Simulation summary

When the band of the wag of PH2 bonded to Si (one mode per cell) at the reacting site after the step PH3(g) → PH2* + H* (at an adatom and the nearest rest atom (bare Si and bare Si)) on clean Si(111)-2×2 with adatoms (in-plane cell area of 1.5 nm²) is calculated with r2SCAN+rVV10 (remark: the product may have lower forms), the harmonic wavenumber is 638 cm-1 and the harmonic wavenumber with D in place of H is 493 cm-1.
When the band of the Si-O stretch of O bonded to Hf and Si (mixed with the symmetric Hf-O stretch of O bonded to Hf and Si; the higher in wavenumber of 2 such; one mode per cell) at the reacting site after the step Hf-O-H* + SiCl4 → Hf-O-SiCl3* + HCl (earlier: HfCl4 binds at O-H and loses Cl as HCl, then H2O replaces the grafted group's Cl with OH, releasing HCl (three times)) on Q³ α-cristobalite SiO₂(101) surface (4.9 SiOH nm⁻²) (in-plane cell area of 1.6 nm²) is calculated with r2SCAN+rVV10 (remark: such values missed their lab check in r2SCAN+rVV10; the product may have lower forms), the harmonic wavenumber is 1071 cm-1 and the harmonic wavenumber with D in place of H is 1066 cm-1.
When Al on Si's site next to interstitial C in 4H-SiC (space group P63mc) (4H polytype, charge -1, Cs symmetry, local vibrational mode: the 2nd highest of 2, in a phonon gap) is calculated with DFT (r2SCAN) (remark: its lab check passed, but had no case like this), the harmonic wavenumber is 661 cm-1 and the harmonic wavenumber (¹³C in place of ¹²C at the defect's C) is 657 cm-1.
When the band of the bend of OH bonded to two Ga (the 6th highest in wavenumber of 6 such; 2 modes per cell) on hydroxylated β-Ga₂O₃(010) (5.8 terminal OH/nm², 5.8 bridging OH/nm²) (in-plane cell area of 1.4 nm²) is calculated with DFT-PBEsol (remark: such values missed their lab check in r2SCAN+rVV10), the harmonic wavenumber (intensity-weighted mean) is 817 cm-1.
When gaseous PFCl⁻ (singlet, anion of: chlorofluorophosphorus) is calculated with ωB97X-D3(BJ), the harmonic wavenumber (mode 1 of 3 in ascending order) is 233 cm-1, the harmonic wavenumber (mode 2 of 3 in ascending order) is 420 cm-1 and the harmonic wavenumber (mode 3 of 3 in ascending order) is 686 cm-1.
We ran DFT-PBEsol on the band of the antisymmetric C-F stretch of CF bonded to C and two F (mixed with the skeletal bend at C bonded to C and three F; the higher in wavenumber of 2 such; one mode per cell) at the reacting site after the step OH* + CF3COOH → O2CCF3* + H2O on hydroxylated monoclinic HfO2(-111), with 2.3 terminal OH and 2.3 bridging OH per nm² (1.3 nm² cell) (remark: such values missed their lab check in r2SCAN+rVV10; the product may have lower forms) and found that its harmonic wavenumber is 1192 cm-1.
We ran r2SCAN+rVV10 on the band of the torsion of CH3 bonded to N (mixed with the skeletal bend at Hf bonded to three N and Si; motion of the slab's own bonds; 4 modes per cell) at the reacting site after the step Si-H* + Hf(NMe2)4 → Si-Hf(NMe2)3* + HNMe2 on hydrogen-terminated Si₀.₅Ge₀.₅(100) (2×1 reconstruction, one hydrogen atom at each end of every dimer) (in-plane cell area of 1.2 nm²) (remark: one random arrangement of the alloy; the product may have lower forms) and found that its harmonic wavenumber (intensity-weighted mean) is 316 cm-1 and its harmonic wavenumber with D in place of H is 265 cm-1.
We ran PBEsol at r2SCAN's lattice on interstitial O in α-Al2O3 (space group R-3c) (charge 0, C2 symmetry, local vibrational mode: the only one, mainly a stretch of O-O) (remark: its lab check passed, but had no case like this) and found that its harmonic wavenumber is 972 cm-1.
We ran r2SCAN+rVV10 on the band of the antisymmetric N-H stretch of weakly hydrogen-bonded NH2 bonded to Si (the lower in wavenumber of 2 such; one mode per cell) at the reacting site after the step Mo(CO)6 → Mo(CO)5* + CO on β-Si₃N₄(0001) with 6.0 NH₂/nm² and 6.0 NH/nm² (in-plane cell area of 1.5 nm²) (remark: such values missed their lab check in r2SCAN+rVV10; the product may have lower forms) and found that its harmonic wavenumber is 3600 cm-1 and its harmonic wavenumber with D in place of H is 2653 cm-1.